Task: estimate the LAK on r²SCAN geometries result for a Ga atom (bonded to 4 O; 3.32 Å from the defect) at interstitial H (charge +1; as a hydroxyl; nearest metals Zn at 2.3 Å, In at 2.7 Å, In at 2.7 Å, In at 2.8 Å and Zn at 3.0 Å) in amorphous InGaZnO4 quenched at 3 K/ps (remark: such values missed their lab check; a learned potential made the glass).
Answer: ⁷¹Ga NMR quadrupolar coupling parameter C_Q 21.9 MHz

Q: What does r2SCAN give for the 14 non-hydroxyl O atoms (those within 4 Å of the defect) at interstitial H (charge +1; as a hydroxyl; nearest metals Ga at 2.5 Å, Ga at 2.6 Å, Ga at 2.6 Å, In at 2.8 Å and In at 2.9 Å) in amorphous In-Ga oxide (In:Ga = 2:1) (remark: not checked against measurements; a learned potential made the glass; without the cell's charged background, about 0.2 eV higher per unit of positive charge)?
A: The mean O 1s binding energy shift in the initial-state approximation, relative to the same atoms without the defect is -0.04 eV.

Q: What does r2SCAN give for a vacant O site in zinc monoxide (overall spin moment 1 μB when the defect charge is +1, 0 μB when it is 0) (remark: one charge is never the lowest (negative U); such barriers missed their lab check, and real ones can be far lower)?
A: The classical electron-capture energy barrier from the crossing of the configuration-coordinate curves, initial charge +1 is 0.01 eV.

Q: What does HSE06 give for a C-for-O substitution paired with a vacant O site in corundum (aluminum(III) oxide) (at the global minimum of its migration energy profile) (remark: a rival form or path lies close; not checked against measurements)?
A: The minimum principal component of the elastic dipole tensor for q = 0 (positive = expansive) is 2.0 eV, the P2 (q = 0), elastic dipole tensor eigenvalue with P1 ≤ P2 ≤ P3 (positive for expansion) is 18.1 eV and the largest principal value of the elastic dipole tensor in charge state 0 (positive for lattice expansion) is 18.7 eV.

Q: What does r2SCAN give for the Σ17 (410)[001] symmetric tilt grain boundary in L12 Al3Sc (remark: not checked against measurements)?
A: The EGB is 0.889 J m-2 and the excess volume per unit area is 0.21 Å.

Q: What does ωB97M-V/C-PCM//B3LYP-D4 with no outer waters give for ligand substitution in water (C4H5NO4²⁻ + [Ga(H2O)6]³⁺ ⇌ [Ga(C4H5NO4)(H2O)3]⁺ + 3 H2O) (ligand, in any protonation state: iminodiacetate) (remark: the same calculation in ωB97M-V/SMD missed its lab check)?
A: The base-10 logarithm of the binding constant K at 25 °C is 49.0.

Q: What does LC-ωPBE-D3(BJ)/SMD//B3LYP-D4 give for Ga-P bond breaking by OH⁻(aq) in GaP modeled as a Ga(OH)2(H2O)-PH2 cluster (no further explicit waters, etchant at 1 mol/L, hydrolysis) (remark: this method missed its lab check; the metal has fewer neighbors than in many solids, so may react far more easily than its film; the metal may hold too few waters; with so few waters the separated reactants lie too high, so the etchant seems too reactive; ωB97M-V's barriers on metals are below measured ones)?
A: The ΔG‡(25 °C, largest rise from reactants or any earlier minimum) is 100.9 kJ mol⁻¹ and the lg(k/s⁻¹) per bond from Eyring theory at 25 °C and c(etchant) = 1 mol/L is -4.9.

Q: What does r2SCAN give for a Fe-for-Ga substitution in beta-gallium sesquioxide in C2/m, monoclinic (4i lattice site, nearest-neighbour shell of 6 O atoms, mean separation 2.00 Å)?
A: The closest iron–oxygen distance, charge state +2 is 1.82 Å, the displacement of Fe from the lattice site in charge state +2 is 0.02 Å, the closest iron–oxygen distance, charge state 0 is 1.95 Å, the displacement of Fe from the lattice site in charge state 0 is 0.05 Å, the closest iron–oxygen distance, charge state -1 is 1.98 Å and the displacement of Fe from the lattice site in charge state -1 is 0.03 Å.

Q: What does rev-vdW-DF2 give for the reaction Al(N(CH3)2)2(EtCp)* → Al(N(CH3)2)(EtCp)* + N(CH3)2* on Al/Ni-terminated NiAl(110)?
A: The breaking Al-N bond distance at the TS is 3.23 Å, the abs(ν_imag) at the TS, rigid slab is 75 cm^-1, the net QTAIM charge on the adsorbate in the transition state is -0.45 e and the zero-point energy correction to the forward activation energy is -0.05 eV.

Task: estimate the r²SCAN+rVV10 result for a top Ti atom (originally bonded to 5 O) carrying 4 hfac (the surface has 4 H on its O atoms) on TiO2 (rutile, P4₂/mnm, clean (110) surface) (1.15 nm² slab cell) (remark: crowded by its periodic images; sensitive to the slab's thickness).
Answer: QTAIM charge of the Ti atom 2.37 e, sum of the Bader charges of the ligands -2.69 e, outward displacement of the Ti atom 3.45 Å, shortest Ti–surface bond length 1.82 Å and number of remaining Ti–surface bonds 1

Task: estimate the LC-ωPBE-D3(BJ)/SMD//B3LYP-D4 result for the hydrolysis of the Si–C bond in Si(OH)3-CH2SiH3 (a cluster model of SiC or SiCO) by water in aqueous solution (+3 explicit H2O, pure H2O, associative) (remark: this method missed its lab check; the change with temperature is unreliable).
Answer: per-bond log10 TST rate (rate in s⁻¹) in water alone at T = 80 °C -17.2 and per-bond log10 TST rate (rate in s⁻¹) in water alone at T = 160 °C -13.4

Q: What does ωB97M-V/SMD//B3LYP-D4 give for the reaction of H3PO4(aq) with the silicon nitride model cage Si4(NH)6 that breaks the Si–N bond of Si(NH2)-NH at one corner (remaining corners terminated with H) (direct mechanism with no adduct intermediate, 3 additional explicit waters, etchant concentration 1 mol/L) (remark: this method missed its lab check)?
A: The G(reactant complex) − G(separated reactants) at 25 °C is -8.1 kJ mol⁻¹, the relative free energy of the TS (Si-O formation and Si-N cleavage, separated reactants = 0, 25 °C) is 8.9 kJ mol⁻¹ and the ΔG of the product complex vs. separated reactants (25 °C) is -136.9 kJ mol⁻¹.

Task: estimate the r²SCAN+rVV10//rev-vdW-DF2 result for Ir(MeCp)(chd) adsorbed on Ir(211) (chd: 1,3-cyclohexadiene) (remark: the same calculation in rev-vdW-DF2 missed its lab check; some starts fell apart, so it may be short-lived).
Answer: adsorption energy, with more negative values meaning stronger binding -5.58 eV and energy of formation from Ir(s), CH4(g) and H2(g) 9.61 eV

Task: estimate the B2GP-PLYP-D3(BJ)//ωB97X-D3(BJ) result for the gas-phase ion-pair formation e⁻ + Ta(NtBu) → Ta⁻ + NtBu⁺ (rearranged) + e⁻ (remark: not checked against measurements; an atom's spin-orbit lowering may be too small).
Answer: thermodynamic energy threshold E_thr at 0 K 12.25 eV

Task: estimate the r²SCAN with semicore states result for an O atom (bonded to 4 In at 2.10 to 2.23 Å) in amorphous InGaZnO_x (In/Ga/Zn molar ratio 4/1/1) (quenched sample no. 2, free of defects) (remark: such values missed their lab check; a learned potential made the glass; the sign means little, as η is near 1).
Answer: nuclear quadrupole coupling constant C_Q of ¹⁷O -2.59 MHz

Q: What does r2SCAN give for NaCl-type Ga0.75Sc0.25N with Y substituting 4.17% of the cations (zero external stress, random alloy modelled by one Ga34Sc12Y2N48 SQS) (remark: the same calculation in r2SCAN+rVV10 missed its lab check)?
A: The ΔE vs. wurtzite (B4) is 497.9 meV per formula unit.